DFT results

Gd₃KNa₂S₆ (gadolinium potassium sodium sulfide) (space group C2/m)
functional: HSE06
harmonic mean of the directional hole effective masses: 0.518 mₑ
Hill shear modulus: 28.41 GPa
Young's modulus (Voigt–Reuss–Hill average): 70.37 GPa
max. atomic spin moment ms: 7.015 Bohr magnetons
isotropic Poisson ratio (VRH): 0.238
polycrystalline P-wave velocity: 4.432 km/s

AgLiCdO₂ (silver lithium cadmium oxide) (space group P3m1)
functional: WC
average DOS within approximately ±0.2 eV of the Fermi level: 0.426 states/eV per atom